formula  symmetry  case  method  remark  result
PbGe3  R-3m  on the lattice of SnGe3  DFT (r2SCAN)  -  lowest ω_opt(Γ) (< 0 if imaginary) 23.34 cm-1
InZr₂N MAX phase  -  +2% biaxial strain parallel to (112̄0), zero out-of-plane strain  DFT-PBEsol  -  lowest ω_opt(Γ) (< 0 if imaginary) 60.25 cm-1
Al₄AsS₃  I4/mmm, #139  uniaxially strained by +2.4% along [001]  hybrid DFT (HSE06)  -  lowest ω_opt(Γ) (< 0 if imaginary) -96.94 cm-1
VTiS₄  P2/m, #10  cell parameters taken from HfVS₄  r2SCAN+D3(BJ)  -  lowest ω_opt(Γ) (< 0 if imaginary) -57.60 cm-1
SrBaBr2  R-3m  -  hybrid DFT (HSE06)  -  lowest ω_opt(Γ) (< 0 if imaginary) 28.47 cm-1
Mn₄Fe  I4/m, #87  -  MEAM (force field)  not the ground state  lowest ω_opt(Γ) (< 0 if imaginary) 145.8 cm-1
Pd₅Mn  Cmmm, #65  -  DFT (r2SCAN)  -  lowest ω_opt(Γ) (< 0 if imaginary) 119.5 cm-1
HgCd₂S₂Te  Imm2, #44  +3% biaxial strain parallel to (010), zero out-of-plane strain  hybrid DFT (HSE06)  -  lowest ω_opt(Γ) (< 0 if imaginary) 34.94 cm-1
wurtzite-kesterite ZnAg₂SiS₄  -  -  DFT-PBEsol  -  lowest ω_opt(Γ) (< 0 if imaginary) 36.45 cm-1
Ba2CaMoO6  C2/m  -  SevenNet-0+D3(BJ) (machine-learned potential)  -  lowest ω_opt(Γ) (< 0 if imaginary) 35.16 cm-1
AlGa₃As₂Sb₂  R3m, #160  -  GAM  -  lowest ω_opt(Γ) (< 0 if imaginary) 44.18 cm-1
Ga7P3As2Sb2  R3m  +2.4% shear strain between [11-20] and [0001]  PET-OMat-S (machine-learned potential)  -  lowest ω_opt(Γ) (< 0 if imaginary) 30.84 cm-1
Zn₃PbSeTe₃  Pmm2, #25  -  PET-MAD-S 1.6 (machine-learned potential)  -  lowest ω_opt(Γ) (< 0 if imaginary) 26.83 cm-1
BaNb₂O₆ (barium metaniobate)  C2/m, #12  -  DFT-PBEsol  -  lowest ω_opt(Γ) (< 0 if imaginary) 84.38 cm-1; average electronic part of the relative permittivity 4.224; orientation-averaged phonon thermal conductivity at room temperature 3.319 W/(m·K); lattice thermal conductivity (κxx + κyy + κzz)/3 at room temperature with one isotope per element 3.324 W/(m·K); orientationally averaged refractive index in the long-wavelength limit 2.055
hexagonal boron nitride  -  under +1.5% shear between [11̄00] and [0001]  vdW-DF3-opt2  -  lowest ω_opt(Γ) (< 0 if imaginary) 51.60 cm-1
BiSr₂H₂  I4/mmm, #139  cell parameters taken from Sr₂BiF₂  DFT (r2SCAN)  -  lowest ω_opt(Γ) (< 0 if imaginary) 74.48 cm-1
OsFrF₆  R3̄, #148  -  hybrid DFT (HSE06)  -  lowest ω_opt(Γ) (< 0 if imaginary) 22.94 cm-1
Al₄YSr  F4̄3m, #216  +0.5% equibiaxial strain in (110)  hybrid DFT (HSE06)  -  lowest ω_opt(Γ) (< 0 if imaginary) 140.5 cm-1
CuSiAsSe  R3m, #160  cell parameters taken from CuSiAsS  SevenNet-0 (machine-learned potential)  -  lowest ω_opt(Γ) (< 0 if imaginary) 49.49 cm-1
AlGaBeTe₄  I4̄, #82  +1.6% equibiaxial strain in (001)  HISS+SOC  -  lowest ω_opt(Γ) (< 0 if imaginary) 75.80 cm-1
MgZn2O3  P63mc  -  DFT (r2SCAN)  -  lowest ω_opt(Γ) (< 0 if imaginary) 56.65 cm-1; orientation-averaged phonon thermal conductivity at room temperature 34.93 W/(m·K); lattice thermal conductivity perpendicular to the c axis at room temperature 40.16 W/(m·K); c-axis phonon thermal conductivity κph at room temperature 24.47 W/(m·K); lattice thermal conductivity (κxx + κyy + κzz)/3 at room temperature with one isotope per element 37.87 W/(m·K)
Al₂Cu₃Ag  P3m1, #156  -  DFT-PBEsol  -  lowest ω_opt(Γ) (< 0 if imaginary) 51.44 cm-1; e-ph resistivity at room temperature (I ∥ ab) 6.904 μΩ·cm; c-axis electron-phonon resistivity at room temperature 5.851 μΩ·cm; electron-phonon coupling constant λ 0.304; electron MFP at room temperature 15.11 nm
Ti₂ZrS₃Se₃  P3m1, #156  -  r2SCAN+D3(BJ)  -  lowest ω_opt(Γ) (< 0 if imaginary) 25.10 cm-1
Y₂SeO₅  Aem2, #39  -  HSE06+D3(BJ)  -  lowest ω_opt(Γ) (< 0 if imaginary) -90.57 cm-1